{"compound": "AgCu₂", "space_group": "P3̄m1", "method": "EAM (force field)", "volume [Å³/atom]": 14.1}
{"compound": "K₂PbF₆", "space_group": "Fm3̄m", "method": "DFT (PBEsol)", "calculated smallest direct gap [eV]": 3.624}
{"compound": "NaAu₄Sb₂", "space_group": "R3̄m", "method": "SevenNet-0 (machine-learned potential)", "volume [Å³/atom]": 22.8}
{"compound": "Cr₃NbN₄", "space_group": "P4/mmm", "method": "DFT (PBE)", "density of states within about 0.2 eV of the Fermi level [states/eV per atom]": 0.563, "spin polarisation near the Fermi level [%]": 40.15}